Calculated properties

## Sn₂Ni₃Ag₂(0 0 1) slab (space group C2/m), film thickness 10.0 Å
GGA-PBE results
remark: doubtful: it includes the strain energy of another functional's geometry
surface energy: 1.14 J/m2

## stishovite (silicon dioxide) (space group P4₂/mnm), (0 0 1) facet, film thickness 4.0 Å
PW91 results
remark: doubtful: it includes the strain energy of another functional's geometry
surface energy: 2.85 J/m2
expt.: SiO2 (amorphous): mean surface energy = 0.26 J/m² (296 K, total surface energy (enthalpy), heat of solution)

## CsCl-type nickel monoaluminide(1 1 0) slab, film thickness 12.3 Å
GGA-PBEsol results
remark: doubtful: it includes the strain energy of another functional's geometry
surface energy: 1.85 J/m2

## silver sulphide(1 0 0) slab (space group Cmcm), film thickness 7.0 Å
GGA-PBEsol results
surface energy: 0.47 J/m2

## ordered Hf₀.₅Ti₀.₅Si(1 0 0) slab (space group Pmn2₁), film thickness 5.5 Å
GGA-PBEsol results
surface energy: 2.11 J/m2

## Sn₂Si₃C₂Ge₃(0 1 0) slab (space group Cm), film thickness 7.5 Å
GGA-PBE results
surface energy: 0.73 J/m2

## ordered Hf₀.₅Zr₀.₅C(1 1 0) slab (space group P4/mmm), film thickness 7.0 Å
GGA-PBE results
surface energy: 1.70 J/m2

## C40 chromium disilicide(0001) slab (space group P6₂22), film thickness 8.5 Å
GGA-PBEsol results
remark: doubtful: it includes the strain energy of another functional's geometry
surface energy: 2.29 J/m2

## W2C (space group Pbcn), (001) surface, 7.8 Å film
GGA-PBEsol results
surface energy: 3.75 J/m2

## FeAsS (space group P21/c), (001) surface, 10.5 Å film
PET-MAD-S 1.6 (machine-learned potential) results
surface energy: 1.16 J/m2

## titanium mononitride(1 1 0) slab, film thickness 9.0 Å
BLYP results
remark: doubtful: it includes the strain energy of another functional's geometry
surface energy: 2.19 J/m2

## Cd₄CsAs₃(11-20) slab (space group R-3m), film thickness 4.5 Å
GGA-PBEsol results
surface energy: 0.37 J/m2

## Cr₃B₄(1 0 0) slab (space group Immm), film thickness 7.2 Å
r²SCAN results
remark: doubtful: it includes the strain energy of another functional's geometry
surface energy: 3.76 J/m2

## D022 Pd₃Ta(1 0 0) slab (space group I4/mmm), film thickness 3.9 Å
r²SCAN+rVV10 results
remark: doubtful: it includes the strain energy of another functional's geometry
surface energy: 2.45 J/m2

## alpha-copper indium diselenide(1 1 0) slab, film thickness 4.2 Å
PW91 results
remark: doubtful: it includes the strain energy of another functional's geometry
surface energy: 0.29 J/m2

## copper indium telluride(0 1 0) slab (space group C2/m), film thickness 8.3 Å
GGA-PBE results
surface energy: 0.28 J/m2

## W₂NbSi₆(1 0 0) slab (space group C2/m), film thickness 16.0 Å
GGA-PBE results
surface energy: 2.22 J/m2

## gold(0 0 1) slab, film thickness 22.4 Å
GGA-PBEsol results
surface energy: 1.21 J/m2
expt.: Au (fcc, Fm-3m): mean surface energy = 1.4 J/m²

## ordered Zr₀.₅Ti₀.₅Si(1 0 0) slab (space group Pmn2₁), film thickness 5.6 Å
GGA-PBE results
remark: doubtful: it includes the strain energy of another functional's geometry
surface energy: 1.82 J/m2

## platinum(0 0 1) slab, film thickness 15.6 Å
GGA-PBEsol results
remark: doubtful: it includes the strain energy of another functional's geometry
surface energy: 2.28 J/m2
expt.: Pt (Fm-3m): mean surface energy = 2.28 J/m² (solid at melting point)

## ScCu3In2O6 (space group C2/m), (010) surface, 4.9 Å film
PBE+U results
remark: doubtful: it includes the strain energy of another functional's geometry
surface energy: 1.04 J/m2

## Pd₂LaGe₂(1 0 0) slab (space group I4/mmm), film thickness 8.7 Å
PET-OMat-S (machine-learned potential) results
surface energy: 1.00 J/m2

## indium disilicate(1 1 0) slab (space group C2/m), film thickness 15.4 Å
PW91 results
remark: doubtful: it includes the strain energy of another functional's geometry
surface energy: 0.82 J/m2

## Pd₃Ti₂(0 0 1) slab (space group Cmcm), film thickness 9.3 Å
r²SCAN results
remark: doubtful: it includes the strain energy of another functional's geometry
surface energy: 1.68 J/m2